Q: What does PBEsol ΔSCF on r²SCAN+rVV10 geometries give for a Cl atom (bonded to Al, and to Hf of the surface) of intact adsorbed AlMe2Cl on F-terminated amorphous HfO₂ (6.7 F nm⁻²) (θ = 0.84 nm⁻²) (remark: its lab check passed, but had no case like this; one small patch, and a learned potential made the glass; the surface is metastable, as it has a lower form)?
A: The EB(Cl 2p3/2) (adsorbate-free surface E_vac = 0, calibrated to one experimental line) is 204.65 eV.

Task: estimate the PBEsol on HSE06 geometries result for a substitutional Re impurity at the Sn site in cassiterite (SnO₂) (charge +2, spin 1/2, about D2h symmetry, nucleus: O with 3 Sn at 2.05 to 2.10 Å, 3.78 Å from the atom with the most spin, mean of 4 alike).
Answer: isotropic part of the ¹⁷O hyperfine tensor -14.2 MHz, anisotropic ¹⁷O hyperfine coupling constant b (A∥ = a + 2b) -2.34 MHz, quadrupolar coupling constant χ of oxygen-17 6.76 MHz and atomic spin population (Voronoi partitioning) 0.015 electrons

Q: What does DFT (PBEsol) give for the band of the rock of CH3 bonded to Si (mixed with the symmetric Si-O stretch of O bonded to two Si; the highest in wavenumber of 3 such; 2 modes per cell) at the reacting site after the step O-H* + O-SiMe2(NMe2)* → (O)2SiMe2* + HNMe2 (earlier: SiMe2(NMe2)2 binds at O-H and loses NMe2 as HNMe2) on amorphous SiO₂ with 4.1 OH/nm² (A_cell = 1.5 nm²) (remark: such values missed their lab check in r2SCAN+rVV10; one small patch, and a learned potential made the glass; the product may have lower forms)?
A: The intensity-weighted band centre (harmonic) is 849 cm-1.

Q: What does hybrid DFT (HSE06) give for a substitutional Hf impurity at the Zr site neighboring a substitutional Si impurity at the Zr site in monoclinic ZrO₂ (charge -1, spin 1/2, about C1 symmetry, nucleus: Zr with 7 O at 2.03 to 2.31 Å, 2.93 Å from the atom with the most spin)?
A: The ⁹¹Zr nuclear quadrupole coupling constant (NQCC) is -24.4 MHz, the EFG asymmetry parameter η is 0.52, the atomic spin population (Voronoi partitioning) is 0.002 electrons and the s-orbital spin population in the atom's PAW sphere is 0.001 electrons.

Q: What does r²SCAN molecular dynamics give for the recoil ejection of S from the surface of (110)-oriented molybdenum with 10.7 × 10¹⁴ sulfur atoms/cm² added to its bare surface (primary knock-on atom S in the topmost position, 3 S–Mo bonds to the slab, directed along the normal toward vacuum, 0.84 nm² cell, 0 K) (remark: this method missed its lab check on differences between elements' cohesive energies; from the kinematics of one elastic head-on hit from behind, so not a sputtering threshold)?
A: The binary-collision lower limit on the He ion energy needed for the threshold recoil is 13.7 eV, the binary-collision lower limit on the Ne ion energy needed for the threshold recoil is 5.71 eV, the binary-collision lower limit on the Ar ion energy needed for the threshold recoil is 5.48 eV, the binary-collision lower limit on the Kr ion energy needed for the threshold recoil is 6.76 eV, the binary-collision lower limit on the Xe ion energy needed for the threshold recoil is 8.58 eV and the threshold incident electron energy Eth for knock-on ejection is 73.8 keV.

Task: estimate the G0W0@ωB97X-D3(BJ)//ωB97X-D3(BJ) result for gaseous CuClBr (name: bromochlorocopper) (remark: not checked against measurements).
Answer: IE of occupied level 7, numbered from the top with degenerate levels merged 12.1 eV, IE of occupied level 8, numbered from the top with degenerate levels merged 12.2 eV, IE of occupied level 9, numbered from the top with degenerate levels merged 12.3 eV, IE of occupied level 10, numbered from the top with degenerate levels merged 12.4 eV, IE of occupied level 11, numbered from the top with degenerate levels merged 12.4 eV and IE of occupied level 12, numbered from the top with degenerate levels merged 13.4 eV

Q: What does rev-vdW-DF2 give for the reaction Ir(EtCp)(chd)* + O* → Ir(cyclo[C(CHCH3)CHCHCHCH])(chd)* + OH* on Ir(111) precovered with 7.4 O per nm² (1.61 nm² cell, chd: 1,3-cyclohexadiene) (remark: this method missed its lab check on clean surfaces' barriers; it binds differently on the clean surface; the clean surface's cell may differ in width)?
A: The change in apparent activation energy relative to the clean surface, both measured from the gas phase is 0.43 eV.

Task: estimate the r²SCAN+rVV10 result for a neutral P atom on As's site in clean GaAs(110) under −3.0% biaxial strain (lateral cell area of 1.27 nm²).
Answer: Bader partial charge on phosphorus in the outermost atomic layer -0.80 e, Bader charge of the P atom in the second atomic layer -0.90 e, QTAIM charge of the P atom in the third atomic layer -0.91 e, QTAIM charge of the P atom in the fourth atomic layer -0.91 e and q_Bader(P), sixth atomic layer -0.91 e

Task: estimate the DFT (r2SCAN) result for grain-boundary diffusion of P along the (101̄3)[12̄10] symmetric tilt boundary of hcp Ru (remark: this method missed its lab check).
Answer: segregation energy relative to the most stable site in bulk Ru (negative = favourable) -1.11 eV

Task: estimate the DFT (r2SCAN) result for Ni-for-Al substitution at the (211) twin boundary in θ-CuAl₂ (replacing Al at the most compressed boundary site, coverage of one solute atom per 0.74 nm²) (remark: not checked against measurements).
Answer: impurity segregation energy with respect to a substitutional lattice site in bulk CuAl₂ (negative if bound) -0.76 eV

Q: What does DD-r²SCAN give for a substitutional Fe impurity at the Mg site in B1 MgO (M_tot = 5 μ_B at q = +1, M_tot = 4 μ_B at q = 0)?
A: The generalized coordinate change ΔQ, charge states +1/0 is 1.15 amu^½ Å and the largest single-atom relaxation between charge states +1 and 0 is 0.12 angstrom.

Task: estimate the RPBE result for N(ads) on H-precovered Co(0001) (fcc-site H, θ_H = 1 ML) (coverage 1.19 per nm², reacted: NH (with H from the surface, on Co)) (remark: not checked against measurements; other products may be lower).
Answer: E_ads for reactive adsorption from the gas phase (negative if exothermic) -4.78 eV

Q: What does DFT (r2SCAN) give for an O atom (bonded to 1 Ga and 3 Zn; 3.53 Å from the defect) at an O vacancy (charge 0; the missing O was bonded to 1 Ga and 2 Zn; nearest metals Ga at 1.5 Å, Zn at 1.5 Å, Zn at 2.1 Å, Ga at 3.2 Å and Zn at 3.4 Å) in amorphous ternary oxide containing gallium and zinc in a mole ratio of 1 to 2 (remark: such values missed their lab check; a learned potential made the glass)?
A: The oxygen-17 quadrupolar coupling C_Q is 3.43 MHz and the EFG asymmetry parameter η is 0.64.

Q: What does PBEsol on HSE06 geometries give for an As dangling bond (backed by one As, one Ga and one In) with added F (charge -2; at the interface; nearest its centre are As at 1.4 Å, F at 1.4 Å and O at 2.7 Å) in a stack of Al₂O₃/In₀.₅Ga₀.₅As(001) stack (As-terminated substrate) (remark: atoms' shifts narrowly missed their lab check; one small model of the interface; the alloy is an ordered stand-in; the passivant doesn't stay bonded at the defect; the defect has rebonded away from its first site)?
A: The defect-induced Al 2p core-level binding-energy shift without final-state effects, for an individual atom 3.8 Å from the defect centre is -0.34 eV, the defect-induced O 1s core-level binding-energy shift without final-state effects, for an individual atom 3.8 Å from the defect centre is -0.79 eV, the defect-induced O 1s core-level binding-energy shift without final-state effects, for an individual atom 4.3 Å from the defect centre is -0.43 eV, the defect-induced Al 2p core-level binding-energy shift without final-state effects, for an individual atom 4.5 Å from the defect centre is -0.61 eV, the defect-induced O 1s core-level binding-energy shift without final-state effects, for an individual atom 4.6 Å from the defect centre is -1.18 eV and the defect-induced Al 2p core-level binding-energy shift without final-state effects, for an individual atom 4.6 Å from the defect centre is -0.42 eV.

Task: estimate the HSE06 ΔSCF on r²SCAN+rVV10 geometries result for a C atom (bonded to 3 H and Al; one of 2 alike) of intact adsorbed AlMe2(OiPr) on OH-covered 4H-SiC (0001) face (one OH per topmost silicon atom) (θ = 1.02 nm⁻²) (remark: not checked against measurements; an idealized termination).
Answer: C 1s core-level shift (CLS) referenced to C coordinated by 3 H and Al in the free Al(CH3)2(OiPr) molecule -1.78 eV

Q: What does hybrid DFT (HSE06) give for a substitutional Pd impurity at the Si site in β-Si₃N₄ (charge -2, spin 1, about Cs symmetry, nucleus: Pd with 4 N at 2.03 to 2.06 Å, part of the defect and with the most spin)?
A: The atomic spin population (Voronoi partitioning) is 1.260 electrons, the s-orbital spin population in the atom's PAW sphere is 0.003 electrons, the p contribution to the site's PAW-sphere spin magnetisation is 0.032 electrons, the d contribution to the site's PAW-sphere spin magnetisation is 1.116 electrons and the f-electron spin density integrated over the atomic PAW sphere is 0.001 electrons.